Simulation summary

transition-state theory on rev-vdW-DF2//r2SCAN+rVV10 run on α-cristobalite SiO2(101) with 4.9 Q3 silanols (single Si-OH) per nm², reaction O-Co(iPr-amd)* + H2S → O-Co(SH)* + HiPr-amd (co-reactant's ligand exchange; following O-H* + Co(iPr-amd)2 → O-Co(iPr-amd)* + HiPr-amd; the grafted Co is bonded to one O and one OH of the surface; iPr-amd = N,N'-diisopropylacetamidinato), 1.63 nm² simulation cell (remark: r2SCAN+rVV10 missed its lab check on barriers; the products lie above the transition state; the reference surface isn't in its lowest form; the reference surface relaxed to a lower form) finished: common logarithm of the barrier-crossing frequency per free site, in s⁻¹, from the gas at 1 Torr and 300 °C = 4.7, common logarithm of the barrier-crossing frequency per free site, in s⁻¹, from the gas at 1 Torr and 400 °C = 4.2, log₁₀ of the first-order rate constant for reaction from the adsorbed state, in s⁻¹, at 100 °C = 11.3, log₁₀ of the first-order rate constant for reaction from the adsorbed state, in s⁻¹, at 200 °C = 11.4, log₁₀ of the first-order rate constant for reaction from the adsorbed state, in s⁻¹, at 300 °C = 11.5, log₁₀ of the first-order rate constant for reaction from the adsorbed state, in s⁻¹, at 400 °C = 11.5
transition-state theory on HSE06-D3(BJ)//r2SCAN+rVV10 run on Ge(110) with a monolayer of H (one on each outermost Ge atom), etch step (*Ge)(*GeH)2GeCl + HF(g) → (*Ge)(*GeH)GeClF + *GeH2 (HF breaking the Ge-Ge chain bond), lateral cell size: 1.36 nm² (remark: r2SCAN+rVV10 missed its lab check on barriers) finished: log10 of the elementary-step rate per free surface site in s⁻¹ from the gas at p = 1 Torr and T = 25 °C = -34.3, log10 of the elementary-step rate per free surface site in s⁻¹ from the gas at p = 1 Torr and T = 250 °C = -18.3, log10 of the elementary-step rate per free surface site in s⁻¹ from the gas at p = 1 Torr and T = 600 °C = -9.6, base-10 logarithm of the first-order rate constant in s⁻¹ for reaction of the adsorbed reactant at 25 °C = -29.2, base-10 logarithm of the first-order rate constant in s⁻¹ for reaction of the adsorbed reactant at 250 °C = -11.4